Calculated properties

formula	space group	case	functional	remark	result
HZO	#7	Mg–Ta complex (Mg_{Hf}–Ta_{Hf}), polar orthorhombic phase, Hf and Zr in alternate (001) planes, charge -2, spin 1/2, about C1 symmetry, nucleus: Zr with 7 O at 2.04 to 2.27 Å, 3.41 Å from the atom with the most spin	DD-PBE0 on HSE06 geometries	not checked against measurements	quadrupole interaction constant eQV_zz/h for zirconium-91 -20.0 MHz
monoclinic zirconia	#14	Si–Ti complex (Si_{Zr}–Ti_{Zr}), lowest-energy configuration for each charge state	hybrid DFT (HSE06)	not checked against measurements	V_rel (q = 0) -3.1 Å^3; rate of change of formation energy with (001) in-plane biaxial tensile strain at charge 0 222 meV/%; slope of defect formation energy vs. axial tensile strain, uniaxial stress in the [100] direction, q = 0 52 meV/%
the aqueous cleavage of the Si-O bond of Si(C6H5)(OH)2-OSiH3 (a cluster model of a low-k film or a silane's monolayer) by HF with H3O⁺	-	3 further explicit waters, etchant at 1 mol/L, its parts already together, associative path	PBE0-D3(BJ)/SMD//B3LYP-D4	this method missed its lab check; in ωB97M-V/SMD it lies below a neighboring minimum, so is no barrier from that side	free energy of the Si–O bond-breaking transition state TS4 relative to the isolated reactants at 25 °C 42.0 kJ mol⁻¹
InP	F-43m	Cu on In's site at the In core of the perfect 60° dislocation, Burgers vector 1/2⟨110⟩, line along ⟨110⟩, glide plane (111), core structure: glide set, with a 5/7 ring and a single period, one defect per 16.7 Å of line	DFT (r2SCAN)	-	shortest interatomic distance from Cu in the bulk crystal (charge state -2) 2.31 Å; Löwdin partial charge of Cu in the bulk for the -2 charge state 0.76 e